DFT results

Formula  Method  Remark  Energy at the lower step edge relative to the terrace [eV]
adsorbed Ir monomer at a type-B step (triangular microfacet) on Cu(111)  RPBE  the adatom is metastable, as it's lower once it enters or rearranges the surface  -1.015
a single Mo adatom at a close-packed step, with Ti in every second site of its edge, of Mo(110)  r²SCAN+rVV10  the adatom is metastable, as it's lower once it enters or rearranges the surface; the program warned about an electronic state; the slab's magnetism may be an artefact; the added element's arrangement is assumed  -0.790
single Rh adatom at a B-type step on Rh(111) with 50% Mn in the edge row, at every other site  PBEsol  the adatom is metastable, as it's lower once it enters or rearranges the surface; the added element's arrangement is assumed  -0.997